First-principles data

| crystal | symmetry | theory | orbital-resolved DOS at E$_F$ for Fe 3d (eV⁻¹ per Fe atom) | orbital-resolved DOS at E$_F$ for Ga 4s (eV⁻¹ per Ga atom) | orbital-resolved DOS at E$_F$ for Ga 4p (eV⁻¹ per Ga atom) | orbital-resolved DOS at E$_F$ for Si 3p (eV⁻¹ per Si atom) |
|---|---|---|---|---|---|---|
| Fe$_5$Ga$_2$Si | I4/mmm, tetragonal | r2SCAN | 0.65 | 0.033 | 0.17 | 0.37 |